DFT results

With DFT-HSE06, we obtain for a Ga vacancy near the interface between HfO2 and GaN(0001) (0.9 Å inside GaN from its Ga-polar (0001) interface with HfO2 (interface 1), bonded to 3 N and 1 O) (remark: one site in one model; this method missed its lab check) an isotropic N-14 hyperfine coupling constant of the atom with the largest spin density, charge state 0 of 46.3 MHz.
With DFT-HSE06, we obtain for the oxygen vacancy with an added nitrogen atom near the interface of monoclinic HfO2(001) deposited on amorphous SiO2 (at a depth of 0.6 Å in amorphous SiO2 from interface 1) (remark: one site in one model; its depth differs with its charge; this method missed its lab check) an isotropic N-14 hyperfine coupling constant of the atom with the largest spin density, charge state +2 of 34.6 MHz.
With DFT-HSE06, we obtain for H interstitial near Si3N4 on both polar faces of Al0.25Ga0.75N (z = 2.0 Å into the Al0.25Ga0.75N from interface 2, Al0.25Ga0.75N N face (000-1) against Si3N4, coordination 1 N (q = +1) and 3 Al (q = -1)) (remark: one site in one model; this method missed its lab check) an isotropic N-14 hyperfine coupling constant of the atom with the largest spin density, charge state 0 of 14.8 MHz.
With DFT-HSE06, we obtain for a nitrogen dangling bond with three Ga neighbours plus an added F atom, near the interface of SiO2 grown on the polar faces of Al0.25Ga0.75N (1.1 Å inside Al0.25Ga0.75N from interface 2, SiO2/Al0.25Ga0.75N on the (000-1) N face) (remark: one site in one model; the passivant doesn't stay bonded at the defect; the defect moves or rebonds away from this site; this method missed its lab check) an isotropic N-14 hyperfine coupling constant of the atom with the largest spin density, charge state -1 of 34.8 MHz.
Calculations on substitutional N on an O site near the amorphous Al2O3/amorphous InGa3Zn2O8 interface (interface 1, depth 5.2 Å into a-Al2O3, 4 aluminum neighbors) with DFT-HSE06 (remark: one site in one model; this method missed its lab check) yield an isotropic N-14 hyperfine coupling constant of the atom with the largest spin density, charge state +4 of 26.4 MHz.
With DFT-HSE06, we obtain for an O vacancy with 2 N in place of 2 O beside it near the interface of amorphous SiO2 on amorphous InGaZnO4 (0.7 Å into the amorphous InGaZnO4 from interface 2) (remark: one site in one model; its depth differs with its charge; this method missed its lab check) an isotropic N-14 hyperfine coupling constant of the atom with the largest spin density, charge state +3 of 21.7 MHz.
Calculations on O vacancy with added N near the amorphous HfO2/amorphous InGa3Zn2O8 interface (at a depth of 1.4 Å in amorphous InGa3Zn2O8 from interface 1) with DFT-HSE06 (remark: one site in one model; the defect moves or rebonds away from this site; this method missed its lab check) yield an isotropic N-14 hyperfine coupling constant of the atom with the largest spin density, charge state +3 of 14.6 MHz.